DFT results

r2SCAN run on germanium monosulfide, 2D form, with the lattice vectors of GeSe finished: EA = 3.51 eV
PBEsol run on SbGaSe2Te, sheet (remark: doubtful) finished: EA = 4.36 eV
PBEsol run on ordered WS1.5Se0.5, 2D form, uniaxial Δa/a0 = +1.5%, with a the shortest lattice vector (remark: doubtful) finished: EA = 3.60 eV
PBEsol run on antimony selenide, 2D form finished: EA = 4.90 eV
PBE+D3(BJ) run on SrBrI, 2D form (remark: doubtful) finished: EA = 2.57 eV
r2SCAN run on WMoS4, sheet finished: EA = 4.22 eV
PBE run on molybdenum disulfide, 2D form finished: EA = 4.27 eV
PBE run on nickel iodide, 2D form finished: EA = 4.90 eV
HSE06@PBE run on Hf3Se5Te, 2D form, uniaxial Δa/a0 = -0.8%, with a the shortest lattice vector finished: EA = 4.52 eV
PBE run on ordered MoS0.5Se1.5, 2D form (remark: doubtful) finished: EA = 3.66 eV
HSE06@PBE run on ordered SnS1.5Se0.5, 2D form (remark: doubtful) finished: EA = 4.89 eV
PBE run on Al4TeSe2S, sheet, +6% biaxial strain in its plane (remark: doubtful) finished: EA = 4.17 eV
PBE+D3(BJ)+SOC run on indium monotelluride, 2D form, with the lattice vectors of InSe finished: EA = 3.71 eV
optB88-vdW run on PbSnO2, sheet, +1% uniaxial strain in its plane, at right angles to a shortest lattice vector (remark: doubtful: the result may have an error that comes from the set-up or the analysis) finished: EA = 2.55 eV
PBE0@PBE run on gallium selenide, 2D form, -0.8% in-plane biaxial strain finished: EA = 2.89 eV
PBEsol run on aluminum oxychloride, 2D form finished: EA = 2.01 eV